First-principles data

crystal; space group; method; bulk modulus [GPa]
LaMo5; P4/mmm; r2SCAN meta-GGA; 147
NaLi2LaP2; P-3m1; PET-OMat-S (machine-learned potential); 50
InGa3Al3P7; R3m; PET-OMAD-S (machine-learned potential); 78
MnNi4; I4/m; MACE-MPA-0 (machine-learned potential); 171
Sr4Pd3PtAs4; C2; MACE-MPA-0 (machine-learned potential); 62
MgHg2Zn3Se6; P3m1; DFT (PBEsol); 55
Ta4CO; C2/m; SevenNet-0 (machine-learned potential); 250
Zr4AuAlN2; P-6m2; MACE-MPA-0 (machine-learned potential); 139
LuWO4; Cmmm; r2SCAN meta-GGA; 207
La3YLu2Sb3Bi3; Cm; DFT (PBEsol); 59
Cd2Cu4S3Se3; P3m1; PET-MAD-S 1.6 (machine-learned potential); 68
RbK5P2; P3m1; DFT (PBEsol); 15
Ga2Ge2O7; Fd-3m; DFT (PBEsol); 219
LaPt4Zn; F-43m; DFT (PBEsol); 177
Y2ZrCu3; P-3m1; PET-OMat-S (machine-learned potential); 80
Na3CdH5; I4/mcm; MACE-MPA-0 (machine-learned potential); 21
Ca2SrTi2O7; I4/mmm; MACE-MPA-0 (machine-learned potential); 154
Ba2P; I41/amd; HSE06 hybrid DFT; 19
RhAl3; Pm-3n; SevenNet-0 (machine-learned potential); 137
Ga3AlNP3; Pmm2; DFT (PBEsol); 100
In4As3P; Pm-3m; PET-OMAD-S (machine-learned potential); 67
MoSeTe; R3m; vdW-DF-cx; 48
ScTaO4 (scandium orthotantalate); I41md; SevenNet-0 (machine-learned potential); 188
W2Cu; P-3m1; HSE06 hybrid DFT; 258
Ru2Ni; I4/mmm; HISS; 294
Sr6As3ICl2; C2/m; DFT (PBEsol); 30
RbZnAs; P-6m2; DFT (PBEsol); 34
Cs2TeCl4Br2; I4/mmm; HISS; 9
Ba2Al3Sn; Pmm2; PET-OMat-S (machine-learned potential); 36
Zr2CoAs4; P-4m2; HSE06 hybrid DFT; 133
TaRuFe4; F-43m; DFT (PBEsol); 241
FrNa2I2Br; Cm; DFT (PBEsol); 14